Calculated properties

The (001) surface of Ti2Ga2Al5 (I4/mmm) was studied in the study of adsorption in HSE06 (starting from r²SCAN's structures), where its adsorption energy of Cl by HSE06 equals -0.92 eV.